We ran r2SCAN and r2SCAN+rVV10 on GaSe₂ (space group #1) and found that its total (electronic + ionic) dielectric constant is 12.5.
When LiSr4Si4N8F (space group P4nc) is calculated with r2SCAN meta-GGA, the total (electronic + ionic) dielectric constant is 12.0.
We ran r2SCAN meta-GGA on TmWO₄Cl (space group #2) and found that its total (electronic + ionic) dielectric constant is 8.3.
We ran r2SCAN+U and HSE06 on KMoP₂O₇ (space group #14) and found that its total (electronic + ionic) dielectric constant is 6.4.